Formula & Space group & System & Functional & Remark & Result \\
\hline
amorphous multicomponent oxide with In, Ga and Zn cations in a mole ratio of 5:1:6 & - & O atom (bonded to 1 In and 3 Zn; 2.99 Å from the defect) at an O vacancy holding one H (charge +1; as H on metal; the missing O was bonded to 3 In and 1 Zn; nearest metals Zn at 2.0 Å, In at 2.3 Å, In at 2.4 Å, In at 2.8 Å and In at 2.8 Å) & HSE06 on r2SCAN geometries & such values missed their lab check; a learned potential made the glass & quadrupole coupling C_Q of ¹⁷O 2.15 MHz \\
tantalum nitride & P$\bar{6}$m2, no. 187 & Hf impurity, element-rich limits at μ$_{i}$ = μ$_{i}$(pure element) or where a vacancy formation energy reaches zero, other compounds neglected & optB86b-vdW on r2SCAN geometries & the same calculation in r2SCAN missed its lab check & equilibrium activation energy of diffusion by Ta vacancies, from its most stable site (Ta-rich) 7.17 eV; equilibrium activation energy of diffusion by Ta vacancies, from its most stable site (N-rich) 4.50 eV \\
α-Al2O3 & R-3c & Re on Al's site, net spin 3 μB at charge +1 and 2 μB at charge 0 & HSE06 hybrid DFT & such values missed their lab check & relaxation energy (charge +1, from the geometry of charge 0) 1.09 eV; Huang Rhys factor (charge +1, from the geometry of charge 0) 12; effective phonon energy (charge +1, along the +1/0 configuration coordinate) 79 meV; relaxation energy (charge 0, from the geometry of charge +1) 1.06 eV; Huang Rhys factor (charge 0, from the geometry of charge +1) 12; effective phonon energy (charge 0, along the +1/0 configuration coordinate) 77 meV \\
a-InGaZnO$_{4}$ (6.9 OH/nm²) & - & C atom (in C2H5Ga; bonded to 3 H and C) of the adsorbed product of the step O-H* + O-GaEt2* → (O)2GaEt* + C2H6 (earlier: GaEt3 binds at O-H and loses Et as C2H6), surface concentration Γ = 0.86 nm⁻² & PBEsol ΔSCF on r2SCAN+rVV10 geometries & its lab check passed, but had no case like this; one small patch, and a learned potential made the glass; the surface is metastable, as it has a lower form; the product may have lower forms & core-level C 1s binding energy (from the vacuum level of the adsorbate-free surface, calibrated to one measured line) 289.31 eV \\
anatase titanium dioxide & - & O-site N adjacent to Ti-site Al, charge +4, C1 symmetry, local vibrational mode: the 3rd highest of 4 & r2SCAN meta-GGA & its lab check passed, but had no case like this; the structure may be metastable in r2SCAN; may lie within the host's longitudinal optical band & isotope shift of the harmonic wavenumber (¹⁵N in place of ¹⁴N at the defect's N) -3.7 cm-1 \\
ordered GeSe$_{0.25}$S$_{0.75}$ & P$\bar{1}$, no. 2 & Ge-site Pt, ordered alloy, Wyckoff position 2i with 2 S and 1 Se neighbors at an average distance of 2.48 Å & DD-RSH-CAM & spin-orbit coupling matters here, and is left out; less sure for a partly filled d or f shell; a charge may not be stable & transition level above valence band (+1/0) 0.05 eV; transition level below conduction band (+1/0) 1.52 eV \\
Si(111), with one H on each top Si atom & - & recoil ejection of H from the surface, kick 50° from the outward normal at a random open azimuth to the H atom, which has 1 H-Si bond to the surface and is outermost, 1.15 nm² cell at 0 K, one trajectory after a recoil of 4.932 eV & r2SCAN molecular dynamics & - & gain in potential energy (at 3.13 fs) 1.63 eV; gain in potential energy (at 8.26 fs) 3.18 eV; gain in potential energy (at 16.69 fs) 3.45 eV; gain in potential energy (at 27.03 fs) 3.51 eV; gain in potential energy (at 38.65 fs) 3.52 eV; gain in potential energy (at 50.87 fs) 3.52 eV \\
amorphous ternary oxide containing gallium and zinc in a mole ratio of 5 to 1 & - & O atom (bonded to 2 Ga and 1 Zn; 3.58 Å from the defect) at interstitial H (charge +1; as a hydroxyl; nearest metals Ga at 2.3 Å, Ga at 2.8 Å, Ga at 2.9 Å, Zn at 2.9 Å and Ga at 3.1 Å) & LAK on r2SCAN geometries & such values missed their lab check; a learned potential made the glass & quadrupole coupling C_Q of ¹⁷O 4.96 MHz \\